MnPd3Ga2 (P4/mmm, No. 123) was studied in r²SCAN, where its density of states at the Fermi level equals 0.38 per eV per atom.

Within r²SCAN, La2SbO2 (I4/mmm, No. 139) is found to have a density of states at the Fermi level of 0.17 per eV per atom.

La3ZrAl8 (R3m, No. 160) was studied in r²SCAN, where its E_form equals -0.49 eV per atom.

Rh2MnGe (P4/mmm, No. 123) was studied in r²SCAN, where its L* equals 73, its a* value equals 2, its yellowness (b*) equals -3 and its C* (CIELAB color) equals 3.